Calculated properties

According to HSE06 hybrid DFT, the Sr2BiF2 (101) surface (I4/mmm) (t_film = 7.8 Å) has a DOS within ~0.2 eV of EF of 0.233 states/eV per atom.
At the r2SCAN meta-GGA level, the ZrNbNO3 (100) surface (P2_1) (t_film = 14.9 Å) shows a surface energy σ of 1.37 J/m^2.